Simulation summary

crystal & system & functional & Rh–N distance (bond broken in the reaction) [Å] & Mayer bond order for the rhodium–nitrogen bond that undergoes cleavage in the reaction & H–N distance (bond broken in the reaction) [Å] & Mayer bond order for the hydrogen–nitrogen bond that undergoes cleavage in the reaction & Rh–N separation for the bond created by the reaction [Å] & Rh-N Mayer bond order (bond formed by the reaction) \\
\hline
product complex of the gas-phase protolysis Rh(Me-amd)(CO)2 + N2H4 → Rh(NH2NH)(CO)2 + HMe-amd & singlet; HMe-amd: N,N'-dimethylacetamidine, Me-amd: N,N'-dimethylacetamidinate & ωB97X-D3(BJ) & 2.14 & 0.31 & 1.73 & 0.17 & 2.04 & 0.63 \\